Nb2RuIr9 (P4/mmm, no. 123), neutral vacant Ru site, vs. pure elements, 48 atoms/cell by MACE-MPA-0 (machine-learned potential) → ΔEf 1.2 eV
Sc3PTe (P21/m), (010) surface, 7.8 Å film by DFT-r2SCAN → WF 3.4 eV
Zr6CuAs2, slab cut parallel to the (10-10) plane, roughly 13 angstroms thick, using the ordered phase's crystallographic axes, outermost zirconium atoms replaced by hafnium by DFT-PBEsol → ⟨dNN⟩ 2.708 angstrom, out-of-plane distance between the outermost atoms 10.95 angstrom, first-neighbor distance from a substitutional site to the film's host atoms 2.750 angstrom
Pb2HfTiO6 (Cm, no. 8), neutral vacant O site (site 2 of 4), periodic cell with 30 atoms by DFT-HSE06 (remark: doubtful) → calculated largest spacing between adjacent energy levels near the Fermi level 1.637 eV